Computed values

- Cs2Na2OIBr (space group I4mm): MACE-MPA-0 (machine-learned potential) E_f -1.48 eV/atom
- InGa4P3As2 (space group R3m): LDA E_f -0.33 eV/atom
- Cs2LiAlCl6 (space group Fm-3m): HSE06 E_f -1.90 eV/atom
- InGa5As3Sb3 (space group P3m1): PET-MAD-S 1.6 (machine-learned potential) E_f -0.30 eV/atom
- ZrVW (space group Imma): LDA (remark: doubtful: it includes the strain energy of another functional's geometry) E_f -0.06 eV/atom
- Ta4RhAu3 (space group I4/mmm): r2SCAN E_f -0.16 eV/atom
- CuPtO3 (space group R-3): HSE06 (remark: doubtful: it includes the strain energy of another functional's geometry) E_f -0.30 eV/atom
- Sb3GaSe2S2Te2 (space group Cm): LDA (remark: doubtful: it includes the strain energy of another functional's geometry) E_f -0.23 eV/atom
- Pb3CdTe4 (space group Cmmm): LDA (remark: doubtful: it includes the strain energy of another functional's geometry) E_f -0.31 eV/atom
- EuMg2Au (space group Cmcm): MACE-MPA-0 (machine-learned potential) E_f -0.50 eV/atom
- ScHfTi2N4 (space group P2/m): SevenNet-l3i5 (machine-learned potential) E_f -1.84 eV/atom
- Ca2ZnCdSi2 (space group C2/m): vdW-DF-C09 (remark: doubtful: it includes the strain energy of another functional's geometry) E_f -0.47 eV/atom
- ordered CdS0.2Se0.8 (space group I4/mmm): MACE-MPA-0 (machine-learned potential) E_f -0.49 eV/atom
- baria (space group P6_3mc): PBEsol E_f -2.52 eV/atom; vs measured: BaO (NaCl type, Fm-3m): formation enthalpy = -553.5 kJ/mol (298 K)
- InAl2 (space group C2/m): SevenNet-l3i5 (machine-learned potential) E_f 0.08 eV/atom
- VAu5 (space group P4/mmm): r2SCAN (remark: not the ground state; doubtful) E_f 0.00 eV/atom
- SrCu3Ag2 (space group P6/mmm): HSE06 (remark: doubtful: it includes the strain energy of another functional's geometry) E_f -0.06 eV/atom
- cadmium orthosilicate (space group I-42d): r2SCAN E_f -2.06 eV/atom
- CsTlZrF6 (space group P312): rSCAN (remark: doubtful: it includes the strain energy of another functional's geometry) E_f -3.39 eV/atom
- Sc4Au3In (space group R-3m): PET-OMat-S (machine-learned potential) E_f -0.72 eV/atom
- V2TaNbN4 (space group P3m1): HSE06 (remark: doubtful: it includes the strain energy of another functional's geometry) E_f -0.94 eV/atom
- Ta3MoW2B6 (space group C2): PBEsol E_f -0.68 eV/atom
- Ni3Al2Bi (space group P-6m2): SevenNet-0 (machine-learned potential) E_f -0.25 eV/atom
- Ru2Ga3 (space group I4/mmm): MACE-MPA-0 (machine-learned potential) E_f -0.31 eV/atom
- CaY2Cu (space group P4/mmm): PBEsol E_f -0.04 eV/atom
- AlIn2Se2S2 (space group C2/m): PBEsol E_f -0.60 eV/atom
- RaSrSeTe (space group R3m): r2SCAN E_f -2.14 eV/atom
- ZrNbMoPd (space group F-43m): HSE06 E_f -0.24 eV/atom
- TaRu2 (space group P6_3/mmc): optPBE-vdW E_f -0.18 eV/atom
- ScInS2 (space group R-3m): LDA E_f -1.44 eV/atom
- In4Ga2AlAsSb6 (space group Cm): r2SCAN E_f -0.25 eV/atom
- Ca4Sn2SeS7 (space group Pm): SevenNet-0 (machine-learned potential) E_f -1.36 eV/atom